Simulation summary

- Ti$_2$AlC (P6$_3$/mmc), one N atom captured by the Al monovacancy, N adjacent to 2 Al and 2 Ti: r2SCAN+rVV10 on rescaled r2SCAN geometries (remark: not checked against measurements) vacancy trapping energy of interstitial nitrogen neglecting zero-point energy (positive when trapping is favorable) 0.14 eV, E$_b$(N–vacancy) for interstitial N (positive = bound, incl. r²SCAN ZPE) 0.16 eV
- amorphous Ga-Zn oxide (Ga:Zn = 2:1), Ga atom (bonded to 4 O at 1.84 to 1.86 Å), defect-free, quenched sample 5: r²SCAN (remark: such values missed their lab check; a learned potential made the glass; the sign means little, as η is near 1) NQCC C_Q for Ga-71 13.2 MHz, asymmetry parameter η of the electric field gradient tensor 0.93
- elementary step (CH$_3$)$_3$CNH$_2$(ads) → CH$_3$C(CH$_2$)(CH$_3$)NH$_2$(ads) + H(ads) on Mo(110) at a toluene precoverage of 1.1 nm⁻², A = 1.75 nm²: harmonic transition-state theory on optB88-vdW//rev-vdW-DF2 (remark: the same calculation in rev-vdW-DF2 missed its lab check on clean surfaces' barriers; may be too fast, as any rise to the separated fragments isn't counted) log₁₀ of the forward rate constant k$_f$ (s⁻¹) at 200 °C 5.8, log₁₀ of the forward rate constant k$_f$ (s⁻¹) at 300 °C 7.0, log₁₀ of the forward rate constant k$_f$ (s⁻¹) at 400 °C 7.8
- cleavage of SiH$_2$I$_2$* into SiH$_2$I* and I* on CsCl-structured RuSi(110) with Ru/Si termination and 14.4 preadsorbed Si per nm², A = 0.97 nm²: RPBE//rev-vdW-DF2 transition-state level on the energy profile, with the gas-phase reactant as zero 1.10 eV
- quartz (SiO$_2$) (P3$_2$21), bismuth-for-silicon substitution, charge 0, spin 1/2, about C1 symmetry, nucleus: O with 1 Si at 1.60 Å and 1 Bi at 2.02 Å, 3.15 Å from the atom with the most spin: HSE a$_{iso}$(¹⁷O) -55.5 MHz, anisotropic ¹⁷O hyperfine coupling constant b (A∥ = a + 2b) -11.4 MHz, quadrupolar coupling constant χ of oxygen-17 -6.11 MHz, η$_Q$ 0.45, N↑ − N↓ in the atom's Voronoi cell 0.062 electrons, s-projected spin magnetization within the atom's PAW sphere 0.007 electrons
- wurtzite GaN (P63mc), Li on Ga's site next to Sn on Ga's site, charge -1, atom: Sn with 4 N at 1.99 to 2.09 Å, part of the defect: PBEsol ΔSCF on r2SCAN geometries (remark: such values missed their lab check, which had only other elements) Sn 3d core-level shift with respect to Sn_Ga in the +1 charge state -0.93 eV
- reaction Al(N(CH3)2)2* → Al(N(CH3)2)* + N(CH3)2* on Al/Cu-terminated η2-CuAl(001) (axes b < c < a): harmonic transition-state theory on r2SCAN+rVV10//rev-vdW-DF2 (remark: the same calculation in rev-vdW-DF2 missed its lab check on barriers; the barrier may be too low, as DFT didn't follow the whole path) log₁₀ of the forward rate constant k$_f$ (s⁻¹) at 200 °C -1.2, log₁₀ of the forward rate constant k$_f$ (s⁻¹) at 300 °C 1.4, log₁₀ of the forward rate constant k$_f$ (s⁻¹) at 400 °C 3.2, log10(k$_{rev}$/s⁻¹) at 300 °C, per site at unit coverages 6.2
- fluorine-passivated Si$_{0.5}$Ge$_{0.5}$(100)-2×1 surface with a single F bonded to every dimer atom, etch step (*GeF)(*Si)2SiF + HF(g) → (*Si)2SiF2 + *GeHF (HF breaking the Si-Ge dimer bond), Si site, nearest neighbors before the step: F 1.60 Å, Si 2.35 Å, Si 2.36 Å, Ge 2.47 Å, bond broken: 2.47 Å, cell area: 1.22 nm²: RPBE//r2SCAN+rVV10 (remark: r2SCAN+rVV10 missed its lab check on barriers; one random arrangement of the alloy) activation energy E$_a$ with respect to the adsorbed reactant state 1.34 eV
- Si-O bond breaking by H$_3$PO$_4$(aq) in SiO$_2$ modeled as a Si(OH)$_3$-OSi(OH)$_3$ cluster, 1 M etchant, no further explicit water, associative pathway, an alternative to the lowest one found: ωB97M-V/SMD//B3LYP-D4 (remark: this method missed its lab check) Gibbs free energy barrier at 25 °C (largest rise from the reactants or any preceding minimum) 90.6 kJ mol⁻¹
- otherwise hydrogen-terminated Ge(001) 2x1 surface, reaction Si(SiH3)4(g) → Si(SiH3)3* + SiH3* (dissociative adsorption) at the two atoms of one dimer (bare Ge and bare Ge), surface supercell of 2.56 nm²: r2SCAN+rVV10 (remark: this method missed its lab check on barriers; a lower path may exist) energy barrier measured from the adsorbed state 0.82 eV, E$_{TS}$ − E(separated reactants) 0.21 eV, energy barrier of the reverse step 2.49 eV, maximum uphill energy along the reaction pathway, from any state to any later one 0.82 eV
- Ni-segregated Rh(111)/TiN(001) coincidence interface, solute replacing the most open Rh atom, one per 1.00 nm², 16:11 surface-cell coincidence, 4.3° rotation, strain on TiN 2.4% and -0.8%: r²SCAN (remark: not checked against measurements; an idealized interface, with no sites tried inside the TiN) solute segregation energy, referenced to a substitutional site in bulk Rh (negative values favour segregation) 0.07 eV
- β-Ga$_2$O$_3$, defect pair of a sulfur-for-oxygen substitution and the hydrogen interstitial, O site type: 3 × Ga at mean 1.91 Å, spin polarization 1 μB at q = +2 and 0 μB at q = +1: r²SCAN (remark: one charge is never the lowest (negative U); the pair isn't bound at some charges) mass-weighted displacement ΔQ between charge states +2 and +1 2.39 amu^½ Å, largest single-atom relaxation between charge states +2 and +1 0.18 angstrom